cesium cerium promethium sulfide (Cs3CePm2S6) in #12 | r²SCAN+rVV10 | site-projected moment m(Ce), neglecting Pm-4f moments 0.99 Bohr magnetons